Computed values

| Compound | Space group | System | Method | Remark | CBM effective mass [m_0] |
|---|---|---|---|---|---|
| CdZn2Te3 | P3m1 | -1% uniaxial strain along [1-100] | GGA-PBE | - | 0.07 |
| TlInClBr | P4mm | +2% uniaxial strain along [001], other dimensions held | GGA-PBE | doubtful | 0.25 |
| BeZnS2 | I-42d | - | GGA-PBE | - | 0.40 |
| B4PAsSb2 | P3m1 | - | GGA-PBE | - | 0.37 |
| ScGa2In3N6 | C2/m | +2% uniaxial strain along [001] | r²SCAN | - | 0.15 |
| ScAlN2 | Cm | - | DFT-LDA | - | 0.55 |
| MgCd2S3 | P6_3mc | +2% biaxial strain in the (10-10) plane, other dimensions held | DFT-LDA | - | 0.14 |
| Mg3HgS4 | P3m1 | on the lattice of Cd3HgS4 | r²SCAN | - | 0.22 |
| HgMg7Te8 | Pm | - | r²SCAN+D4 | - | 0.20 |
| AgBiO2 | R-3m | +0.5% biaxial strain in the (0001) plane | PBE+D3(BJ) | - | 0.44 |
| magnesium metagermanate | R32 | +0.8% biaxial strain in the (11-20) plane | mBJ | - | 0.40 |
| AlBNAs | P-6m2 | - | DFT-LDA | - | 0.25 |